We ran r²SCAN+rVV10 on rescaled rev-vdW-DF2 geometries on O in place of one Al atom 5.3 Å below the Al-terminated Al3Ta(110) surface (O relaxes off the site) (remark: the same calculation in rev-vdW-DF2 missed its lab check on pure metals) and found that its energy to replace one aluminum atom with oxygen, using gaseous H2O minus H2 as the source and solid aluminum as the sink is 2.57 eV.

We ran BEEF-vdW on rescaled rev-vdW-DF2 geometries on W in place of one Ni atom 2.1 Å below the Al/Ni-terminated NiAl(110) surface (remark: the same calculation in rev-vdW-DF2 missed its lab check on pure metals) and found that its substitution energy of W for Ni relative to solid W and ferromagnetic bulk Ni is 2.61 eV and its impurity segregation energy, E(this site) − E(same site type 4.2 Å deep) is 0.23 eV.

When Mg in place of one Cu atom in the top plane of the Cu(100) surface is calculated with BEEF-vdW on rescaled rev-vdW-DF2 geometries (remark: the same calculation in rev-vdW-DF2 missed its lab check on pure metals), the Mg-for-Cu substitution energy vs. solid magnesium and copper is -0.60 eV and the impurity segregation energy, E(this site) − E(same site type 5.4 Å deep) is -0.43 eV.

When P in place of one Si atom in the top plane of the Si-terminated ZrSi2(021) surface (axes c < a < b) is calculated with RPBE on rescaled rev-vdW-DF2 geometries (remark: the same calculation in rev-vdW-DF2 missed its lab check on pure metals), the reaction energy of P-for-Si substitution by PH3 gas, with 3/2 H2(g) and solid Si as by-products is -1.08 eV and the impurity segregation energy, E(this site) − E(same site type 5.6 Å deep) is -0.90 eV.

When a substitutional Si impurity at a lattice site 0.7 Å beneath the (111) surface of Mo is calculated with RPBE on rescaled rev-vdW-DF2 geometries (remark: the same calculation in rev-vdW-DF2 missed its lab check on pure metals), the Si-for-Mo substitution energy vs. solid silicon and molybdenum is -1.14 eV and the impurity segregation energy, E(this site) − E(same site type 5.2 Å deep) is -1.06 eV.

We ran BEEF-vdW on rescaled rev-vdW-DF2 geometries on C in place of one Co atom 3.8 Å below the Si-terminated CoSi2(111) surface (remark: the same calculation in rev-vdW-DF2 missed its lab check on pure metals; the thin clean slab is slightly more stable with its upper planes slid) and found that its substitution energy with C referenced to gas-phase CH4 minus 2 H2 and Co to ferromagnetic bulk Co is 4.34 eV.

We ran BEEF-vdW on rescaled rev-vdW-DF2 geometries on Si substituting for one Ru atom 3.9 Å beneath the stepped Ru(10-15) surface (remark: the same calculation in rev-vdW-DF2 missed its lab check on pure metals) and found that its Si-for-Ru substitution energy vs. solid silicon and ruthenium is -0.46 eV.

We ran BEEF-vdW on rescaled rev-vdW-DF2 geometries on the F_Mo defect 5.0 Å beneath the Si-terminated surface of tetragonal MoSi2(112) (F shifts off the site during geometry optimization) (remark: the same calculation in rev-vdW-DF2 missed its lab check on pure metals) and found that its formation energy of substitutional F on the Mo site relative to HF(g) − 1/2 H2(g) and Mo(s) is 4.56 eV.

When a substitutional Ga impurity at a lattice site 2.2 Å beneath the (111) surface of Ir is calculated with BEEF-vdW on rescaled rev-vdW-DF2 geometries (remark: the same calculation in rev-vdW-DF2 missed its lab check on pure metals), the reaction energy of Ga-for-Ir substitution by GaH3 gas, with 3/2 H2(g) and solid Ir as by-products is -1.93 eV and the impurity segregation energy, E(this site) − E(same site type 4.4 Å deep) is -0.41 eV.

When Ti in place of one N atom 0.8 Å below the N-terminated ε-TaN(10-11) surface (Ti shifts off the site during geometry optimization) is calculated with rev-vdW-DF2 (remark: this method missed its lab check on pure metals), the substitution energy (Ti taken from solid Ti, N returned to gaseous NH3 minus 3/2 H2) is 2.03 eV.

When Sb on W's site in amorphous WN (mean over sites) is calculated with PBEsol on r²SCAN geometries (remark: not checked against measurements; a learned potential made the glass), the E_sub with μ_Sb and μ_W set to the bulk elements is 2.78 eV.

When Ru_Sc in Al3Sc(111) (Al/Sc-terminated, site depth 4.9 Å) is calculated with BEEF-vdW on rescaled rev-vdW-DF2 geometries (remark: the same calculation in rev-vdW-DF2 missed its lab check on pure metals), the Ru-for-Sc substitution energy vs. solid ruthenium and scandium is 1.41 eV.

When In-substituted Pt(111) (one host atom replaced in the top layer) is calculated with RPBE on rescaled rev-vdW-DF2 geometries (remark: the same calculation in rev-vdW-DF2 missed its lab check on pure metals), the reaction energy of In-for-Pt substitution by InH3 gas, with 3/2 H2(g) and solid Pt as by-products is -3.59 eV and the impurity segregation energy, E(this site) − E(same site type 4.6 Å deep) is -0.59 eV.

When Al/Ru-terminated RuAl(110) with one Ru atom in the outermost plane replaced by As is calculated with RPBE on rescaled rev-vdW-DF2 geometries (remark: the same calculation in rev-vdW-DF2 missed its lab check on pure metals), the reaction energy of As-for-Ru substitution by AsH3 gas, with 3/2 H2(g) and solid Ru as by-products is -1.06 eV and the impurity segregation energy, E(this site) − E(same site type 4.2 Å deep) is -2.01 eV.

We ran BEEF-vdW on rescaled rev-vdW-DF2 geometries on a substitutional Ni impurity at a lattice site 4.0 Å beneath the (110) surface of Rh (remark: the same calculation in rev-vdW-DF2 missed its lab check on pure metals) and found that its energy change on replacing one Rh with Ni (solid Rh and ferromagnetic solid Ni reservoirs) is 0.15 eV and its impurity segregation energy, E(this site) − E(same site type 5.2 Å deep) is 0.01 eV.

When Al in place of one Si atom 4.4 Å below the Si-terminated tetragonal WSi2(112) surface is calculated with RPBE on rescaled rev-vdW-DF2 geometries (remark: the same calculation in rev-vdW-DF2 missed its lab check on pure metals), the Al-for-Si substitution energy vs. solid aluminum and silicon is 0.19 eV.

We ran r²SCAN+rVV10 on rescaled rev-vdW-DF2 geometries on Sb in place of one Nb atom 2.2 Å below the Nb(110) surface (remark: the same calculation in rev-vdW-DF2 missed its lab check on pure metals) and found that its reaction energy of Sb-for-Nb substitution by SbH3 gas, with 3/2 H2(g) and solid Nb as by-products is -2.01 eV and its impurity segregation energy, E(this site) − E(same site type 4.6 Å deep) is 0.52 eV.

We ran RPBE on rescaled rev-vdW-DF2 geometries on one iodine atom incorporated on the cobalt sublattice of CoSi at 0.1 Å below the Co/Si-terminated (100) face (I shifts off the site during geometry optimization) (remark: the same calculation in rev-vdW-DF2 missed its lab check on pure metals; the clean slab may be magnetic; metastable, as the impurity lies lower away from the site) and found that its substitution energy with I referenced to HI(g) − ½ H2(g) and Co to ferromagnetic bulk Co is 0.24 eV.

We ran RPBE on rescaled rev-vdW-DF2 geometries on one nickel atom incorporated on the aluminum sublattice of RhAl at 2.2 Å below the Al/Rh-terminated (110) face (remark: the same calculation in rev-vdW-DF2 missed its lab check on pure metals) and found that its energy change on replacing one Al with Ni (solid Al and ferromagnetic solid Ni reservoirs) is 2.19 eV and its impurity segregation energy, E(this site) − E(same site type 4.3 Å deep) is 0.09 eV.

When B substituting for one Co atom 1.9 Å beneath the (0001) surface of ferromagnetic Co is calculated with BEEF-vdW on rescaled rev-vdW-DF2 geometries (remark: the same calculation in rev-vdW-DF2 missed its lab check on pure metals), the substitution energy of B for Co (B referenced to gas-phase BH3 minus 3/2 H2, Co to ferromagnetic bulk Co) is 0.28 eV and the impurity segregation energy, E(this site) − E(same site type 4.0 Å deep) is 0.07 eV.

We ran RPBE on r²SCAN geometries on Mo_Ta substitutional defect in amorphous Ta2N (avg. over sites) (remark: not checked against measurements; a learned potential made the glass) and found that its E_sub with μ_Mo and μ_Ta set to the bulk elements is 0.65 eV.

When Al_Ta substitutional defect in amorphous Ta36Si14N50 (avg. over sites) is calculated with PBEsol on r²SCAN geometries (remark: not checked against measurements; a learned potential made the glass; only 1 site gave a value), the E_sub with μ_Al and μ_Ta set to the bulk elements is 0.06 eV.

When a substitutional Sb impurity at a lattice site 2.4 Å beneath the (111) surface of Al is calculated with rev-vdW-DF2 (remark: this method missed its lab check on pure metals), the reaction energy of Sb-for-Al substitution by SbH3 gas, with 3/2 H2(g) and solid Al as by-products is -0.56 eV and the impurity segregation energy, E(this site) − E(same site type 4.7 Å deep) is -0.10 eV.

When Ru on Mo's site in amorphous MoN (mean over sites) is calculated with RPBE on r²SCAN geometries (remark: not checked against measurements; a learned potential made the glass), the E_sub with μ_Ru and μ_Mo set to the bulk elements is 1.29 eV.

When Ni in place of one Si atom 1.4 Å below the Si-terminated NiSi2(111) surface is calculated with rev-vdW-DF2 (remark: this method missed its lab check on pure metals), the energy change on replacing one Si with Ni (solid Si and ferromagnetic solid Ni reservoirs) is -0.09 eV and the impurity segregation energy, E(this site) − E(same site type 4.6 Å deep) is 0.37 eV.

We ran r²SCAN+rVV10 on rescaled rev-vdW-DF2 geometries on Mo in place of one Si atom 5.4 Å below the Si-terminated C49-TiSi2(021) surface (axes a < c < b) (remark: the same calculation in rev-vdW-DF2 missed its lab check on pure metals; the real surface would probably be partly covered by its own adatoms) and found that its Mo-for-Si substitution energy vs. solid molybdenum and silicon is 1.49 eV.

When substitutional Ga at the Nb site 3.3 Å below the Si-terminated NbSi2(10-12) surface is calculated with RPBE on rescaled rev-vdW-DF2 geometries (remark: the same calculation in rev-vdW-DF2 missed its lab check on pure metals), the reaction energy of Ga-for-Nb substitution by GaH3 gas, with 3/2 H2(g) and solid Nb as by-products is 2.21 eV and the impurity segregation energy, E(this site) − E(same site type 4.1 Å deep) is -0.43 eV.

We ran RPBE on r²SCAN geometries on Ag_Ta substitutional defect in amorphous TaC (avg. over sites) (remark: not checked against measurements; a learned potential made the glass) and found that its E_sub with μ_Ag and μ_Ta set to the bulk elements is 3.23 eV.

When substitutional S at the Ta site 3.3 Å below the Si-terminated TaSi2(10-12) surface (S shifts off the site during geometry optimization) is calculated with RPBE on rescaled rev-vdW-DF2 geometries (remark: the same calculation in rev-vdW-DF2 missed its lab check on pure metals; a host atom moved far off its site; metastable, as a structure with a displaced host atom lies lower), the energy to replace one tantalum atom with sulfur, using gaseous H2S minus H2 as the source and solid tantalum as the sink is 3.96 eV and the impurity segregation energy, E(this site) − E(same site type 4.2 Å deep) is -0.49 eV.

When a substitutional Sn impurity at a lattice site 3.1 Å beneath the (100) surface of W is calculated with r²SCAN+rVV10 on rescaled rev-vdW-DF2 geometries (remark: the same calculation in rev-vdW-DF2 missed its lab check on pure metals), the substitution energy referenced to solid α-Sn and solid W is 1.68 eV and the impurity segregation energy, E(this site) − E(same site type 4.6 Å deep) is -0.44 eV.

We ran r2SCAN on Cu on Ru's site in amorphous Ru50Ta50 (mean over sites) (remark: not checked against measurements; a learned potential made the glass; only 2 sites gave a value) and found that its E_sub with μ_Cu and μ_Ru set to the bulk elements is 0.39 eV.

We ran BEEF-vdW on rescaled rev-vdW-DF2 geometries on Pt in place of one Ni atom 3.8 Å below the Ni-terminated δ-Ni2Si(100) surface (axes b < a < c) (remark: the same calculation in rev-vdW-DF2 missed its lab check on pure metals; the clean slab may be magnetic) and found that its substitution energy of Pt for Ni relative to solid Pt and ferromagnetic bulk Ni is 0.07 eV.